Within GLLB-SC, monoclinic gallium sesquioxide (uniaxial strain ∥ [100]: -1.6%) is found to have a theoretical band-gap energy of 4.58 eV. Experimentally, unstrained Ga2O3 (C2/m) has a band gap of 4.9 eV (direct).
Ba3B2Ti3O12 [P-62m, #189] (-0.8% equibiaxial strain in (0001)) was studied in optB86b-vdW, where its theoretical band-gap energy equals 2.21 eV.
Ca2Hf3O8 [C2/m] was studied in MACE-MPA-0 (machine-learned potential), where its min. optical phonon freq. at Γ (imag. as negative) equals 90.31 cm-1.
Al6P5As [C222, #21] was studied in DD-RSH-CAM, where its theoretical band-gap energy equals 2.24 eV.
InGa6As7 [R3m] was studied in GFN1-xTB (tight binding), where its atomic volume equals 24.2 Å3/atom.
Mg3Zn3S2Se2Te2 [P1, #1] was studied in r²SCAN+D4, where its average electron effective mass equals 0.20 m_0.
YIn4N5 [I-4m2, #119] was studied in optB86b-vdW, where its density of electronic states g(E) within roughly 0.2 eV on either side of the Fermi level equals 0.040 states/eV per atom.
Within BEEF-vdW, PbCd2ZnSe4 [Pm] (remark: without LO-TO splitting) is found to have a maximum zone-center phonon frequency (no LO-TO splitting) of 190 cm-1.
Within LDA (VWN), Hf2BTe [R-3m, #166] is found to have a theoretical band-gap energy of 0.00 eV.
HfSnO4 [Pmn2_1, #31] was studied in HSE, where its theoretical band-gap energy equals 2.83 eV.
Within r²SCAN, Sr2HgO3 [R-3m, #166] (remark: doubtful: two programs disagree under PBEsol) is found to have a ρ_calc of 6.138 g cm⁻³.
Ti2W [I4/mmm, #139] was studied in EAM (force field), where its atomic volume equals 17.0 Å3/atom.
Within HSE, Na2S5 [C2/m] is found to have an average electron effective mass of 0.68 m_0.
Cu2InBTe2Se2 [P1] was studied in HISS, where its theoretical minimum vertical band gap equals 2.071 eV.
Within GGA-PBEsol, VSn2S5Se [P3m1, #156] is found to have a magnetic moment of 0.11 Bohr magnetons per atom.
MgDyAlPb2 [P3m1, #156] was studied in PET-OMat-S (machine-learned potential), where its B0 equals 47 GPa.
MgCu2SiTe4 [I-42m] was studied in r²SCAN, where its theoretical band-gap energy equals 1.01 eV.
TiCu2Sb [P4/mmm] was studied in HSE, where its C13 equals 74.34 GPa, its C33 equals 177.6 GPa, its C44 equals 64.73 GPa, its VRH Poisson's ratio equals 0.284, its longitudinal acoustic velocity (polycrystalline average) equals 5.068 km/s and its shear sound speed (polycrystalline) equals 2.784 km/s.
Within LDA+SOC, In4Sb3Bi [P-43m, #215] (+4.5% biaxial strain parallel to (001), zero out-of-plane strain) is found to have an E_strain of 36.92 meV/atom and a mean in-plane normal stress in the tension-positive convention of 3.444 GPa.
Within HISS, Ba4MgZn [P4/mmm] is found to have an atomic volume of 48.0 Å3/atom.
Within r²SCAN, Au2CdGeSe2Te2 [C2, #5] is found to have a theoretical band-gap energy of 0.55 eV.
Within r²SCAN, Ti4TaCo3 [P4/mmm, #123] is found to have a ρ_calc of 8.137 g cm⁻³, an average nearest-neighbor distance ⟨dNN⟩ of 2.595 Å, an a of 2.994 Å, a lattice constant c of 12.50 Å and an average distance from the Co site to its 12 nearest neighbors of 2.691 Å.
CsTlSe [P4/nmm, #129] was studied in HSE, where its atomic volume equals 39.5 Å3/atom.
ZnBr3 [C2] was studied in GAM (remark: without LO-TO splitting), where its maximum zone-center phonon frequency (no LO-TO splitting) equals 198 cm-1.